DFT results

orthorhombic Cu5Ni5Sc2 in No. 47, La replacing Sc (next to 10 Cu and 8 Ni), 1 in 4 / SCAN+rVV10 (remark: doubtful: it includes the strain energy of another functional's geometry) / substitution energy E_sub: -0.10 eV
orthorhombic Bi2OS2 in No. 36, Pb replacing Bi (3-fold site), 1 in 12 / hybrid DFT (HSE06) (remark: doubtful: it includes the strain energy of another functional's geometry) / substitution energy E_sub: 1.01 eV
triclinic AgS2Sb in No. 2, Mn replacing Ag (2-fold site), 1 in 8 / DFT (r2SCAN) / substitution energy E_sub: -0.45 eV
tetragonal Pd4Si3Y2Zn in No. 115, Au replacing Zn, 1 in 4 / DFT (r2SCAN) / substitution energy E_sub: 0.77 eV
monoclinic PSnTe2Y4 in No. 10, S replacing Te (site 1 of 2), 1 in 8 / PET-MAD-S 1.6 (machine-learned potential) / substitution energy E_sub: -0.48 eV
LaAuCu4 in F-43m, Cd substituting for Au, 1 in 4 / hybrid DFT (HSE06) / substitution energy E_sub: 0.44 eV
monoclinic Cu2SnTe3 in No. 8, Cd replacing Cu, 1 in 10 / DFT (r2SCAN) / substitution energy E_sub: -0.16 eV
Mg3Zn4S2Se5 in R3m, As substituting for S (next to 4 Zn), 1 in 6 / r²SCAN+rVV10 (remark: doubtful: it includes the strain energy of another functional's geometry) / substitution energy E_sub: 2.56 eV
monoclinic AgO3Sb in No. 12, As replacing Sb, 1 in 6 / DFT (r2SCAN) / substitution energy E_sub: 0.90 eV
Ge2SeTe in R3m, Br substituting for Te, 1 in 7 / DFT-PBEsol / substitution energy E_sub: 0.11 eV
cubic ClCuH3N in No. 199, S replacing Cl, 1 in 8 / r²SCAN+D3(BJ)-ATM / substitution energy E_sub: 1.84 eV
tetragonal Au4Cu4Ge in No. 139, In replacing Au, 1 in 12 / PET-OMAD-S (machine-learned potential) / substitution energy E_sub: 0.03 eV
cubic In3Te4 in No. 215, Bi replacing In, 1 in 12 / vdW-DF3-opt2 (remark: doubtful: it includes the strain energy of another functional's geometry) / substitution energy E_sub: 0.62 eV
cubic AlGaPdRu in No. 216, Zn replacing Ga, 1 in 8 / DFT (r2SCAN) / substitution energy E_sub: -0.08 eV
tetragonal Al5NiY in No. 123, Sc replacing Y, 1 in 4 / PET-OMAD-S (machine-learned potential) / substitution energy E_sub: -0.02 eV
orthorhombic O3SnSr in No. 20, Cl replacing O (site 1 of 4), 1 in 24 / rVV10 (remark: doubtful: it includes the strain energy of another functional's geometry) / substitution energy E_sub: 2.80 eV